When Sc2NbVAl4Sb4 (C222) is calculated with LAK, the density of states within about 0.4 eV of the Fermi level is 0.466 states/eV per atom.